Task: estimate the HSEsol result for a (11-20)-oriented surface of hexagonal GaBa [P63/mmc] (16.8 Å film).
Answer: work function 2.66 eV

Task: estimate the HSE06 result for a (0 0 1)-oriented surface of orthorhombic PtYbGe [Pnma] (11.2 Å film).
Answer: work function 2.84 eV

Q: What does r2SCAN give for the (010) surface of PtPdSi2 [Pmc21] (18.0 Å film)?
A: The work function is 4.79 eV.

Q: What does PBEsol give for the (100) surface of CrP2 [C2/m] (14.1 Å film)?
A: The work function is 4.61 eV.

Q: What does HISS give for the (10-10) surface of MgSc3In2 [P-3m1] (8.6 Å film)?
A: The work function is 3.67 eV.

Task: estimate the PBEsol result for a (1 1 0)-oriented surface of cubic AlFeMnTi [F-43m] (6.2 Å film) (remark: doubtful).
Answer: work function 4.72 eV

Task: estimate the HSE06 result for a (1 0 0)-oriented surface of tetragonal AuPd8 [I4/mmm] (12.4 Å film).
Answer: work function 4.73 eV

Task: estimate the PBEsol result for a (0 1 0)-oriented surface of orthorhombic Al2CuAg2 [Imm2] (5.6 Å film).
Answer: work function 4.30 eV

Task: estimate the MS-PBEl result for a (0 1 0)-oriented surface of orthorhombic RhTa5 [Cmmm] (20.3 Å film).
Answer: work function 4.62 eV

Q: What does r2SCAN give for the (110) surface of Sc2PdCuAl4 [Amm2] (8.8 Å film)?
A: The work function is 4.35 eV.

Q: What does optB88-vdW give for a (0 1 0)-oriented surface of monoclinic In2Cu3Pd4 [C2/m] (8.1 Å film)?
A: The work function is 4.56 eV.

Task: estimate the PBEsol result for a (0 0 1)-oriented surface of orthorhombic CoLa3 [Pnma] (16.2 Å film).
Answer: work function 2.62 eV

Q: What does r2SCAN give for a (1 0 0)-oriented surface of orthorhombic ordered Ga0.5Al0.5As [Imm2] (3.7 Å film)?
A: The work function is 5.67 eV.

Task: estimate the r²SCAN+D3(BJ)-ATM result for a (0 1 0)-oriented surface of orthorhombic TiRb2F5 [Immm] (15.8 Å film).
Answer: work function 2.47 eV

Task: estimate the PBEsol result for As replacing Se (As_Se) (next to 1 Mo and 2 Ti) in a sheet of MoTiSe4 (12.5% As) (remark: doubtful).
Answer: work function 5.44 eV

Task: estimate the r²SCAN+SOC result for a (0 0 1)-oriented surface of monoclinic Au4Y [C2/m] (9.4 Å film).
Answer: work function 4.82 eV

Task: estimate the r2SCAN result for a (0 0 1)-oriented surface of tetragonal GaCo8 [I4/mmm] (5.2 Å film).
Answer: work function 4.35 eV

Task: estimate the PBEsol result for a (10-10)-oriented surface of trigonal Ag2Pt3 [P-3m1] (9.5 Å film).
Answer: work function 4.95 eV

Q: What does HSE06 give for a (1 1 0)-oriented surface of orthorhombic InAgAu2Y3Mg2 [Amm2] (7.7 Å film)?
A: The work function is 3.42 eV.

Q: What does PBEsol give for a (1 1 0)-oriented surface of cubic IrScLiSb [F-43m] (11.3 Å film)?
A: The work function is 2.80 eV.

Q: What does LDA give for a (110) film of ScPt2In (about 9 Å thick, with Mg for the outermost In)?
A: The work function is 4.23 eV.

Task: estimate the vdW-DF-C09 result for a (1 1 0)-oriented surface of cubic AlIrTaLi [F-43m] (10.8 Å film).
Answer: work function 3.48 eV

Task: estimate the PBEsol result for a (1 1 0)-oriented surface of tetragonal ordered Ta0.25Nb0.75Ru [P4/mmm] (4.3 Å film).
Answer: work function 4.43 eV

Q: What does HSE06 give for a (1 0 1)-oriented surface of tetragonal ZrSc4Mg [P4/mmm] (12.4 Å film)?
A: The work function is 3.25 eV.

Task: estimate the rev-vdW-DF2 result for a (1 0 0)-oriented surface of orthorhombic AlRu3Sc2 [Cmmm] (8.7 Å film).
Answer: work function 4.48 eV

Task: estimate the r2SCAN result for a (11-20)-oriented surface of trigonal Cu2CaAs2 [P-3m1] (4.0 Å film).
Answer: work function 4.23 eV

Q: What does r2SCAN give for a (0 0 1)-oriented surface of tetragonal Sn6Fe4Y [I-42m] (9.4 Å film)?
A: The work function is 4.59 eV.

Q: What does HSE06 give for a (1 0 0)-oriented surface of monoclinic PdTe5 [P2/m] (10.2 Å film)?
A: The work function is 4.91 eV.

Task: estimate the PBEsol result for a (1 1 0)-oriented surface of tetragonal ordered CoGe0.2Si0.8 [P4/m] (18.1 Å film).
Answer: work function 4.65 eV

Task: estimate the BEEF-vdW result for a (1 0 0)-oriented surface of orthorhombic PbTe2 [Pnnm] (9.2 Å film).
Answer: work function 4.49 eV

Q: What does HISS give for a (0 1 0)-oriented surface of monoclinic Mo2WNb3 [Cm] (9.6 Å film)?
A: The work function is 3.81 eV.

Task: estimate the HISS result for a (10-11)-oriented surface of rhombohedral Mo2W2Nb3 [R-3m] (11.5 Å film).
Answer: work function 4.11 eV